Compound, Symmetry, Method, Magnetization M [μB/atom]
SOF2, P212121, r2SCAN+D4, 0.00
Ba5Nb4O15, P-3m1, HSE06, 0.00